First-principles data

* gas-phase dissociative electron attachment e⁻ + SbCl2(OSiMe3) → SbCl(OSiMe3)⁻ + Cl: CCSD(T)//ωB97X-D3(BJ) (remark: not checked against measurements) Eth (thermochemical, 0 K) 1.95 eV
* gas-phase ion-pair formation e⁻ + AlCl2(OPh) → AlCl(OPh)⁺ + Cl⁻ + e⁻: CCSD(T)//ωB97X-D3(BJ) (remark: not checked against measurements) Eth (thermochemical, 0 K) 8.92 eV
* gas-phase dissociative ionization e⁻ + TiCp(OH)2 → TiCp(OH)⁺ + OH + 2 e⁻: CCSD(T)//ωB97X-D3(BJ) (remark: not checked against measurements) Eth (thermochemical, 0 K) 11.11 eV
* gas-phase dissociative ionization e⁻ + SbH2(NEt2) → SbH(NEt2) + H⁺ + 2 e⁻: r2SCAN-D4//ωB97X-D3(BJ) (remark: not checked against measurements) Eth (thermochemical, 0 K) 16.12 eV